Calculated properties

crystal & theory & area-specific resistance (ASR) [fΩ m²] \\
\hline
a Σ19(331) grain boundary in Cu with S for its roomy atom & LDA (SIESTA, on a learned potential's structure, single-ζ) & 0.948 \\
O-doped Ru (10-11) GB (substitutional, loose site) & LDA (CP2K, on a learned potential's structure, grid ry: 600, mesh ang: 28, transmission mesh ang: 130) & 1.038 \\
(31-40) GB in Ru & LDA (CP2K, unrelaxed, basis: double-ζ polarised, mesh ang: 24, reach ang: 12, transmission mesh ang: 90) & 0.717 \\
a Σ5 twist (100) grain boundary in Cu with its roomy atom taken out and its tight atom taken out & LDA (SIESTA, on a learned potential's structure, single-ζ, mesh ang: 36, reach ang: 11, transmission mesh ang: 130) & 0.228 \\
a Σ3(111) grain boundary in Mo with C for its roomy atom & r2SCAN (CP2K, on a learned potential's structure, mesh ang: 28, transmission mesh ang: 130) & 1.178 \\
Σ11(113) grain boundary in Mo with vacancies at both the loose site and the tight site & LDA (SIESTA, on a learned potential's structure, single-ζ, mesh ang: 28, reach ang: 10, transmission mesh ang: 130) & 0.775 \\
Σ = 5 (210) boundary in copper containing oxygen in interstitial void 1 & r2SCAN (our DFT code, on a learned potential's structure, mesh ang: 28, transmission mesh ang: 130) & 1.263 \\
(11-24) grain boundary in ruthenium with carbon replacing the host atom at the compressed site & r2SCAN (our DFT code, on a learned potential's structure, cutoff ev: 500, lead ang: 26, mesh ang: 30, transmission mesh ang: 130) & 0.693 \\